Simulation summary

Formula & Symmetry & Functional & Remark & Result \\
\hline
CNNbTa & P3m1, #156 & PET-OMat-S (machine-learned potential) & doubtful: the cell and its end members may not have kept one structure & enthalpy of mixing ΔH_mix from the P-6m2 end members TaNbN2 and TaNbC2 -32.19 meV per atom \\
SrCu2O3 & Cmmm & DFT (LDA) & doubtful: it includes the strain energy of another functional's geometry & ΔEf -1.61 eV per atom \\